DFT results

r²SCAN run on Ag3Cd2BiO6(010) slab in C2/m, thickness t = 10.1 Å finished: valence band maximum below the vacuum level = 5.18 eV
MACE-MPA-0 (machine-learned potential) run on PbB2Se4 in I422 finished: V/N = 23.4 Å³ per atom
r²SCAN run on Ti4C3As in C2/m finished: V/N = 11.8 Å³ per atom
HSE06 run on magnesium germanium nitride (MgGeN2) in I-42d (remark: doubtful) finished: enthalpy of formation = -0.60 eV/atom